Se4 Sn3 Te2 (P-3m1)
functional: LDA
remark: doubtful: it relaxed to a cell whose proportions differ from the given one's by over 8%
volume: 25.8 Å³/atom

Ag3 Au1 Pd1 Sn1 (P1)
functional: GGA-PBEsol
volume: 17.1 Å³/atom

GaAl4N2P3 (I-4m2), -0.8% biaxial strain in the (001) plane
functional: LDA
volume: 15.3 Å³/atom

Al1 Ga1 N2 (P4/nmm), at 2 GPa
functional: r²SCAN
volume: 8.8 Å³/atom

As1 Ga4 P1 Sb2 (P-4m2)
functional: HSE
volume: 25.1 Å³/atom

Al2 As3 Ga1 (I-4m2), at 1 GPa
functional: r²SCAN
volume: 22.5 Å³/atom

C3 Mg2 N6 Zn1 (C2/m), at 16 GPa
functional: MACE-MPA-0 (machine-learned potential)
volume: 9.7 Å³/atom

N3 Nb1 Ta2 (P-62c)
functional: LAK
volume: 11.7 Å³/atom